PET-OMat-S (machine-learned potential) predicts that InGa2P2Sb (Imm2) (on the lattice of InGa2As2Sb) has a bulk modulus of 36 GPa.
DFT (PBEsol) gives zinc-blende SnC (F-43m) a bulk modulus of 135 GPa.
DFT (PBE) predicts that PbGe (F-43m) (on the lattice of SnGe) has a bulk modulus of 58 GPa.
GFN1-xTB (tight binding) gives Al5P3As2 (R3m) a bulk modulus of 69 GPa.
PET-OMat-S (machine-learned potential) gives K2MoO6Ru (P4/mmm) a bulk modulus of 158 GPa.
DFT (PBE) predicts that NY (F-43m) has a bulk modulus of 112 GPa.
PET-OMat-S (machine-learned potential) predicts that α-quartz GeO2 has a bulk modulus of 38 GPa. When it is measured, the bulk modulus is 30.5 GPa (quartz).
DFT (PBE) predicts that O3SiZn (Ibam) (initial space group: Ibam) has a bulk modulus of 124 GPa. Experimentally, O3SiZn (ilmenite) has a bulk modulus of 216 GPa (K' assumed 4, static compression XRD).